When a thin (0001)-oriented layer of Ag (about 14 Å thick, with rhodium in place of the outermost silver) is calculated with PW91, the electronic density of states near the Fermi level (within about 0.2 eV) is 1.058 states/eV per atom and the spin polarisation near the Fermi level is -48.65 %.
We ran PBE on MnP-type NiSi (space group Pnma) and found that its electronic density of states near the Fermi level (within about 0.2 eV) is 0.266 states/eV per atom.
When Rh (space group Fm-3m) is calculated with BLYP, the electronic density of states near the Fermi level (within about 0.2 eV) is 1.524 states/eV per atom and the mean Fermi speed is 5.406 10⁵ m/s.
When L10 AuCu (space group P4/mmm) is calculated with r2SCAN, the electronic density of states near the Fermi level (within about 0.2 eV) is 0.287 states/eV per atom and the mean Fermi speed is 11.62 10⁵ m/s.
When CaF2-type NiSi₂(111) (15.6 Å thick layer) is calculated with LDA, the electronic density of states near the Fermi level (within about 0.2 eV) is 0.327 states/eV per atom.
When the (110) surface of LiMg2Pt (space group Fm-3m) (6.8 Å film) is calculated with PBE, the electronic density of states near the Fermi level (within about 0.2 eV) is 0.448 states/eV per atom.
When Ta₂Ti(0001) (space group P3̄m1) (14.1 Å thick layer) is calculated with PBE, the electronic density of states near the Fermi level (within about 0.2 eV) is 1.667 states/eV per atom.
When the (0001) surface of Pt2Si3 (space group P63/mmc) (18.1 Å film) is calculated with r2SCAN, the electronic density of states near the Fermi level (within about 0.2 eV) is 0.291 states/eV per atom.
When the (100) surface of Ti2W3 (space group C2/m) (12.9 Å film) is calculated with rev-vdW-DF2, the electronic density of states near the Fermi level (within about 0.2 eV) is 1.211 states/eV per atom.
When HfSi₂ (space group Fddd) is calculated with rVV10, the electronic density of states near the Fermi level (within about 0.2 eV) is 0.305 states/eV per atom.
We ran optB86b-vdW on ZrTiN₂ (space group P4/mmm) and found that its electronic density of states near the Fermi level (within about 0.2 eV) is 0.424 states/eV per atom and its mean Fermi speed is 7.171 10⁵ m/s.
When a thin (001)-oriented layer of Pt₂GeSi (thickness t ≈ 7 Å (ordered-cell indices), Sn substitution at the outermost Ge sites) is calculated with AM05, the electronic density of states near the Fermi level (within about 0.2 eV) is 0.357 states/eV per atom.
When WTa(010) (space group Cmmm) (6.9 Å thick layer) is calculated with WC, the electronic density of states near the Fermi level (within about 0.2 eV) is 0.935 states/eV per atom.
We ran PW91 on L12 PtCu₃(111) (4.3 Å thick layer) (remark: doubtful) and found that its electronic density of states near the Fermi level (within about 0.2 eV) is 0.468 states/eV per atom.
We ran PBEsol on WHfTe₈ (space group P422) and found that its electronic density of states near the Fermi level (within about 0.2 eV) is 0.305 states/eV per atom.
We ran PBEsol on NbS₂(001) (space group I4₁/amd) (9.5 Å thick layer) (remark: doubtful) and found that its electronic density of states near the Fermi level (within about 0.2 eV) is 0.366 states/eV per atom.
We ran PBE on the (110) face of β-brass (ZnCu) (10.5 Å thick layer) and found that its electronic density of states near the Fermi level (within about 0.2 eV) is 0.363 states/eV per atom.
We ran r2SCAN on D022 Ga₃Ta and found that its electronic density of states near the Fermi level (within about 0.2 eV) is 0.151 states/eV per atom.
We ran WC on Bi₂GaIn(112̄0) (space group R3̄m) (4.3 Å thick layer) (remark: doubtful) and found that its electronic density of states near the Fermi level (within about 0.2 eV) is 0.540 states/eV per atom.
When a thin (001)-oriented layer of Sn (about 9 Å thick, with bismuth in place of the outermost tin) is calculated with r2SCAN, the electronic density of states near the Fermi level (within about 0.2 eV) is 0.518 states/eV per atom.
We ran r2SCAN+rVV10 on a sheet of PdTa2S2Se4 (space group Cm) (1 layer) and found that its electronic density of states near the Fermi level (within about 0.2 eV) is 0.122 states/eV per atom.
When Fe2P-type Pt₂Ge(101̄0) (5.9 Å thick layer) is calculated with SCAN, the electronic density of states near the Fermi level (within about 0.2 eV) is 0.423 states/eV per atom.
When WHfO₄(101) (space group P4/mmm) (5.7 Å thick layer) is calculated with LDA, the electronic density of states near the Fermi level (within about 0.2 eV) is 0.643 states/eV per atom.
We ran PBEsol on alpha-Fe(001) (10.1 Å thick layer) and found that its electronic density of states near the Fermi level (within about 0.2 eV) is 1.127 states/eV per atom, its spin polarisation near the Fermi level is -14.23 % and its maximum spin magnetic moment on a single atom is 2.913 μB.
When Al₄ZnCu (space group I422) is calculated with PBEsol, the electronic density of states near the Fermi level (within about 0.2 eV) is 0.276 states/eV per atom.
We ran r2SCAN on Si₃C₂Ge(100) (space group I4̄m2) (6.6 Å thick layer) and found that its electronic density of states near the Fermi level (within about 0.2 eV) is 0.187 states/eV per atom.
We ran PBEsol on fcc Pd(001) (3.9 Å thick layer) and found that its electronic density of states near the Fermi level (within about 0.2 eV) is 2.075 states/eV per atom.
When TiVGe₂(100) (space group Immm) (7.1 Å thick layer) is calculated with PBEsol, the electronic density of states near the Fermi level (within about 0.2 eV) is 1.080 states/eV per atom.
When Pd₂GeSi (space group Pmn2₁) is calculated with PBE, the electronic density of states near the Fermi level (within about 0.2 eV) is 0.252 states/eV per atom.
When a thin (111)-oriented layer of Cu (about 10 Å thick, with nickel in place of the outermost copper) is calculated with PW91, the electronic density of states near the Fermi level (within about 0.2 eV) is 0.967 states/eV per atom, the spin polarisation near the Fermi level is -41.80 % and the maximum spin magnetic moment on a single atom is 0.295 μB.
When 2H-CaGe₂(101̄0) (13.8 Å thick layer) is calculated with PBEsol, the electronic density of states near the Fermi level (within about 0.2 eV) is 0.197 states/eV per atom.
When PtTiSi₂(010) (space group Pmn2₁) (16.4 Å thick layer) is calculated with PBEsol, the electronic density of states near the Fermi level (within about 0.2 eV) is 0.509 states/eV per atom.